Simulation summary

SnPtS2Se2 (space group P3m1, No. 156), neutral Se antisite on the Sn site (Se_Sn), 24-site supercell, all Δμ = 0 relative to the elemental phases by MACE-MPA-0+D3(BJ) (machine-learned potential) → E_f 2.3 eV
YInV2O8 (space group I-4, No. 82), neutral vanadium vacancy defect (Va_V) (site 2 of 2), 24-site supercell, all Δμ = 0 relative to the elemental phases by DFT-r2SCAN → E_f 15.9 eV
Heusler TiFe2Sn, neutral Sn vacancy defect (Vac_Sn), 32-site supercell, all Δμ = 0 relative to the elemental phases by DFT-PBEsol → E_f 5.0 eV
SrAl4 (space group I4/mmm), neutral Sr vacancy, 25-atom cell, Sr-rich by WC (remark: doubtful: it includes the strain energy of another functional's geometry) → E_f 3.1 eV